DFT results

Q: What does DFT (r2SCAN) give for the (0001) face of hexagonal Ag3 Ga3 In1 [P6_3/mmc, no. 194] (film 7.1 angstroms in thickness)?
A: The vacuum work function is 4.28 eV.

Task: estimate the DFT (r2SCAN) result for a neutral Se-on-Sc antisite defect (Se_Sc) in monoclinic Bi1 Sc1 Se4 Tl2 [P2/m, no. 10] (32-atom supercell).
Answer: mean radial displacement of the defect's first coordination shell (positive outward) 0.072 Å and max. displacement of host atoms 0.395 Å

Q: What does DFT-LDA give for substitutional Ca on the Ba site (Ca_Ba) (4-fold site) in monoclinic Ba3 Sb3 Y1 [C2/c, no. 15] (1 in every 12 substituted) (remark: doubtful: it includes the strain energy of another functional's geometry)?
A: The energy of substitution is 0.33 eV.

Task: estimate the rMS-RPBEl result for a neutral La vacancy (next to 3 P and 3 S) in La3P2S [P-3m1] (54-atom cell, from the pure elements) (remark: doubtful: it includes the strain energy of another functional's geometry).
Answer: defect formation enthalpy ΔHf 3.96 eV